Simulation summary

With r²SCAN, we obtain for a Cl-for-N substitution (Cl_{N}) (site 2 of 4) in MoN7W6 (space group P-6m2, no. 187) (doped with 14.3% chlorine) an electronic DOS in a window of about ±0.4 eV centered on the Fermi energy of 0.469 states/eV per atom.
Calculations on an As-for-C substitution (As_{C}) (site 1 of 2) in ordered Si1.5Ge0.5C (space group P2_1, no. 4) (substituted fraction x = 1/8) with rSCAN yield an electronic DOS in a window of about ±0.4 eV centered on the Fermi energy of 0.133 states/eV per atom.
Calculations on kotulskite (PdTe) (space group P6_3/mmc, no. 194) with PBE yield an electronic DOS in a window of about ±0.4 eV centered on the Fermi energy of 0.520 states/eV per atom.
Calculations on a neutral Co vacancy (V_{Co}) in Co2Si2Zr (space group I4/mmm, no. 139) (simulation box of 25 atoms) with PBEsol yield an electronic DOS in a window of about ±0.4 eV centered on the Fermi energy of 0.579 states/eV per atom.
Calculations on Al2Rh (space group P4/mmm, no. 123) with r²SCAN yield an electronic DOS in a window of about ±0.4 eV centered on the Fermi energy of 0.346 states/eV per atom.
Calculations on AlSb (space group P1, no. 1) with PBE yield an electronic DOS in a window of about ±0.4 eV centered on the Fermi energy of 0.443 states/eV per atom.
With SCAN, we obtain for a neutral Hg vacancy (V_{Hg}) in BaHg (space group Pm-3m, no. 221) (simulation box of 32 atoms) an electronic DOS in a window of about ±0.4 eV centered on the Fermi energy of 0.764 states/eV per atom.
With LAK, we obtain for a Pb-for-Sb substitution (Pb_{Sb}) (5-fold site) in LaPd2Sb2 (space group P4/nmm, no. 129) (doped with 25% lead) an electronic DOS in a window of about ±0.4 eV centered on the Fermi energy of 0.406 states/eV per atom.
Calculations on Co3Hf6NiSi6 (space group Cm, no. 8) with PBEsol yield an electronic DOS in a window of about ±0.4 eV centered on the Fermi energy of 0.674 states/eV per atom and a mixing enthalpy with respect to Cmcm Hf3Co2Si3 and Cmcm Hf3Ni2Si3 of 1.434 meV/atom.
With r²SCAN, we obtain for Ag2AlMg (space group Fm-3m, no. 225) an electronic DOS in a window of about ±0.4 eV centered on the Fermi energy of 0.218 states/eV per atom.
With PBEsol, we obtain for TaWMoN3 (space group R3) an electronic DOS in a window of about ±0.4 eV centered on the Fermi energy of 0.469 states/eV per atom.
With PBE+D3(BJ), we obtain for a neutral Se vacancy (V_{Se}) (next to 3 Ta) in MoSe4Ta (space group P-6m2, no. 187) (simulation box of 24 atoms) (remark: doubtful) an electronic DOS in a window of about ±0.4 eV centered on the Fermi energy of 0.344 states/eV per atom.
Calculations on MoSiC2 (space group P63mc) with LDA yield an electronic DOS in a window of about ±0.4 eV centered on the Fermi energy of 0.511 states/eV per atom.
With r²SCAN, we obtain for a Sn-for-Zn substitution (Sn_{Zn}) in Al5Zn2 (space group C2/m, no. 12) (+1.5% (001) biaxial strain ({311} of the parent cubic lattice), 1 out of 10 replaced) an electronic DOS in a window of about ±0.4 eV centered on the Fermi energy of 0.341 states/eV per atom.
With PBEsol, we obtain for VNbSe5 (space group P2/m) an electronic DOS in a window of about ±0.4 eV centered on the Fermi energy of 0.535 states/eV per atom.
With PBEsol, we obtain for a Ta-for-Zr substitution (Ta_{Zr}) in ordered Hf0.5Zr0.5 (space group P-6m2, no. 187) (+2% biaxial strain in the (0001) plane, 1/18 doping) an electronic DOS in a window of about ±0.4 eV centered on the Fermi energy of 0.999 states/eV per atom.
With PBE, we obtain for a neutral Ag vacancy (7-fold site) in BaAg4Sb2 (space group R-3m) (28-atom cell) an electronic DOS in a window of about ±0.4 eV centered on the Fermi energy of 0.188 states/eV per atom.
Calculations on Bi substituting for Ge in Si4GeSn3 (space group Cm) (1 in 4) with PBE yield an electronic DOS in a window of about ±0.4 eV centered on the Fermi energy of 0.140 states/eV per atom.
With PBE, we obtain for a neutral N vacancy (V_{N}) in Mg3NZn (space group R-3m, no. 166) (simulation box of 40 atoms) (remark: doubtful) an electronic DOS in a window of about ±0.4 eV centered on the Fermi energy of 0.288 states/eV per atom.
With LAK, we obtain for a Co-for-Cu substitution (Co_{Cu}) in AlCu (space group P-6m2, no. 187) (substituted fraction x = 1/18) an electronic DOS in a window of about ±0.4 eV centered on the Fermi energy of 0.202 states/eV per atom.
With PBEsol+SOC, we obtain for W substituting for Hf in Hf2GaSb3 (space group P-4m2) (25% W) an electronic DOS in a window of about ±0.4 eV centered on the Fermi energy of 0.371 states/eV per atom.
With PBE, we obtain for a Sb-for-Si substitution (Sb_{Si}) in ordered Sn0.875Si0.125 (space group P-43m, no. 215) (substituted fraction x = 1/4) an electronic DOS in a window of about ±0.4 eV centered on the Fermi energy of 0.125 states/eV per atom.
With r²SCAN, we obtain for CaPd2Ge2 (space group I4/mmm) an electronic DOS in a window of about ±0.4 eV centered on the Fermi energy of 0.480 states/eV per atom.
With r²SCAN, we obtain for a P-for-Se substitution (P_{Se}) in a sheet of NbSe2 (12.5% P-doped, at an in-plane biaxial strain of +0.5%) an electronic DOS in a window of about ±0.4 eV centered on the Fermi energy of 0.487 states/eV per atom.